DFT results

* Co2CuSi2 in R3m, rhombohedral: hybrid DFT (HSE06) (remark: doubtful: it includes the strain energy of another functional's geometry) E_form 0.0 eV per atom
* LaGa2Sb in P4/mmm: DFT (r2SCAN) E_form -0.6 eV per atom
* Mo4GaSiC2 in P-6m2: DFT (r2SCAN) E_form -0.1 eV per atom
* ZrAg3S4 in P-43m, cubic: PET-OMat-S (machine-learned potential) E_form -0.5 eV per atom
* Hf2ZrSe4Te2 in Cm, monoclinic: MACE-MPA-0 (machine-learned potential) (remark: doubtful: it includes the strain energy of another functional's geometry) E_form -1.2 eV per atom
* AuInSb in I4mm, tetragonal: MACE-MPA-0 (machine-learned potential) E_form 0.0 eV per atom
* Ca2AgSbS4 in Imma, orthorhombic, Imma order with 62% unlike pairs: revTPSS (remark: doubtful: it includes the strain energy of another functional's geometry) E_form -1.1 eV per atom
* Na4In4As3P in P1, triclinic: MACE-MPA-0 (machine-learned potential) E_form -0.3 eV per atom